| Crystal | Symmetry | Theory | Compression modulus [GPa] |
|---|---|---|---|
| monoclinic KPbBP₂O₈ | Cc | r²SCAN | 62 |
| orthorhombic germanium diarsenide | Pbam | r²SCAN+D4 | 26 |
| cubic ScZrOs₂ | Fm3̄m | r²SCAN | 202 |
| monoclinic Ba₇Cu₅ | C2/m | r²SCAN | 17 |
| tetragonal Ba₂IrO₄ | I4/mmm | r²SCAN | 125 |
| orthorhombic Hf₂Ni₃P₃ | Pnma | r²SCAN | 190 |
| cubic ZnMnCr₄S₈ | F4̄3m | r²SCAN | 91 |
| anti-Th3P4-type Y₄Sb₃ | - | r²SCAN+rVV10 | 70 |
| monoclinic Ge₅Te₆ | C2/c | r²SCAN | 21 |
| orthorhombic ZrTiC | Imma | r²SCAN | 137 |
| orthorhombic Sr₂Au₂Sn | Immm | r²SCAN+rVV10 | 56 |
| triclinic CsGeTaS₅ | P1̄ | r²SCAN | 17 |
| MoCoB | Pnma | r²SCAN | 329 |
| orthorhombic NiSbAs | Pmn2₁ | r²SCAN+rVV10 | 113 |
| Co3Ga2Ge | Cmmm | r²SCAN | 186 |
| β-nickelous oxalate | - | r²SCAN+U | 69 |